Computed values

According to DFT-r2SCAN, the Mg_Cu-B_i pair in Cu (space group Fm-3m, no. 225) (2.27 Å pair in a 108-site cell, 4 host atoms common to both first shells, B–Cu coordination number 5) (remark: not checked against measurements; the lone B has another site of nearly the same energy) has an E_bind (> 0 attractive, < 0 repulsive) of -0.254 eV.